Computed values

| Formula | Symmetry | Case | Theory | Remark | Highest Γ-point phonon frequency [cm^-1] | experiment |
|---|---|---|---|---|---|---|
| Sc2MgO4 | R3m | - | GGA-PBEsol | without LO-TO splitting | 649 | - |
| trigonal Se | P3121 | +1.5% uniaxial strain along [1-100] | rVV10 | doubtful: it relaxed to a cell whose proportions differ from the given one's by over 8%; without LO-TO splitting | 195 | unstrained Se (trigonal, P3121): highest zone-centre phonon 29.5 meV (A1 mode, Raman) |
| Ga2AlN2As | P3m1 | at a pressure of 6 GPa | r²SCAN | without LO-TO splitting | 735 | - |
| K2HfH6 | P-62m | +1% (0001) biaxial strain | GGA-PBEsol | without LO-TO splitting | 1390 | - |
| SnSe2 | I-42d | -4.5% uniaxial strain parallel to [110] | vdW-DF2 | doubtful: it relaxed to a cell whose proportions differ from the given one's by over 8%; without LO-TO splitting | 206 | - |
| Cs5AuI4 | I4/mmm | - | PET-OMat-S (machine-learned potential) | without LO-TO splitting | 68 | - |
| Hf2IrPd | I4/mmm | - | PET-OMat-S (machine-learned potential) | without LO-TO splitting | 134 | - |
| Cd5SeTe4 | R3m | - | PET-OMat-S (machine-learned potential) | without LO-TO splitting | 172 | - |
| ZrWCoSi2 | I-4m2 | +3% (110) biaxial strain | GGA-PBEsol | without LO-TO splitting | 462 | - |
| Mg2HfZrAu4 | P4/mmm | - | GGA-PBEsol | without LO-TO splitting | 259 | - |
| La2RuP | Amm2 | - | GGA-PBEsol | without LO-TO splitting | 283 | - |
| KMgCuSe2 | P2/c | at a pressure of 4 GPa | r²SCAN | without LO-TO splitting | 387 | - |